{"compound": "monoclinic HfO2", "system": "complex of H at an interstitial site and La incorporated on the Hf sublattice (H_i–La_Hf), net spin 2 μB at charge +2 and 1 μB at charge +1", "method": "HSE06", "remark": "the same atoms are lower as another defect", "configuration-coordinate difference ΔQ between the q = +2 and q = +1 equilibrium geometries [amu^½ Å]": 3.33, "largest single-atom relaxation between charge states +2 and +1 [Å]": 0.15}